r2SCAN + T-matrix and Boltzmann transport run on gallium(III) arsenide, H-for-As substitution (H_As), q = +2, H relaxed off-site, no electron–phonon scattering, defect density 1e20 cm⁻³ (remark: this method missed its lab check on dopants that give free carriers; the defect's scattering is probably a little low; rough, as an atom is too loosely held to be harmonic) finished: phonon thermal conductivity degradation (T = 300 K) = 67 %, extra thermal resistivity at T = 300 K = 48 m K/kW
r2SCAN + T-matrix and Boltzmann transport run on boron nitride [F-43m], Ni interstitial (Ni_i), neutral defects at 1e20 cm⁻³ (remark: this method missed its lab check; rough, as a distortion around the defect is nearly unstable) finished: phonon thermal conductivity degradation (T = 300 K) = 77 %, extra thermal resistivity at T = 300 K = 4.2 m K/kW
r2SCAN + T-matrix and Boltzmann transport run on 3C-SiC [F-43m], interstitial N, neutral, 1 unpaired electron, 1e20 defects/cm³ (remark: this method missed its lab check; leaves out scattering by the defect's spin or reorientation; may not be converged in the phonon mesh) finished: phonon thermal conductivity degradation (T = 300 K) = 51 %, extra thermal resistivity at T = 300 K = 2.1 m K/kW
PBEsol (partly with r2SCAN force constants) + T-matrix and Boltzmann transport run on zinc-blende boron monophosphide, H interstitial (H_i), charge state -1, free-carrier scattering neglected, defect concentration 1 × 10²⁰ cm⁻³ (remark: the same calculation in r2SCAN missed its lab check on dopants that give free carriers; from a small supercell, whose images affect the defect strongly) finished: phonon thermal conductivity degradation (T = 300 K) = 35 %, extra thermal resistivity at T = 300 K = 1.1 m K/kW
r2SCAN + T-matrix and Boltzmann transport run on wurtzite AlN [P63mc], In on Al's site, neutral, 1e20 defects/cm³, averaged over directions (remark: this method missed its lab check) finished: phonon thermal conductivity degradation (T = 300 K) = 60 %, extra thermal resistivity at T = 300 K = 4.3 m K/kW
r2SCAN + T-matrix and Boltzmann transport run on carbon [Fd-3m], Li substitutional (Li_C), neutral defect with 3 unpaired electrons, concentration 1 × 10²⁰ cm⁻³ (remark: this method missed its lab check; leaves out scattering by the defect's spin or reorientation; rough, as an atom is too loosely held to be harmonic) finished: phonon thermal conductivity degradation (T = 300 K) = 77 %, extra thermal resistivity at T = 300 K = 1.4 m K/kW
PBEsol (partly with r2SCAN force constants) + T-matrix and Boltzmann transport run on bixbyite In2O3 [Ia-3], Al on In's site, S6-symmetric In site, neutral, 1e20 defects/cm³ (remark: the same calculation in r2SCAN missed its lab check) finished: phonon thermal conductivity degradation (T = 300 K) = 5.8 %, extra thermal resistivity at T = 300 K = 4.8 m K/kW
PBEsol (partly with r2SCAN force constants) + T-matrix and Boltzmann transport run on IGZO [R3m], Be-for-In substitution (Be_In), orientationally averaged, ordered supercell, defect charge -1, Be displaced from the lattice site after relaxation, defect density 1e20 cm^-3, excluding scattering by free carriers (remark: the same calculation in r2SCAN missed its lab check on dopants that give free carriers; the defect's scattering is probably a little low; the real, disordered material conducts heat much less well; probably a little high, from the phonon mesh) finished: phonon thermal conductivity degradation (T = 300 K) = 18 %, extra thermal resistivity at T = 300 K = 9.6 m K/kW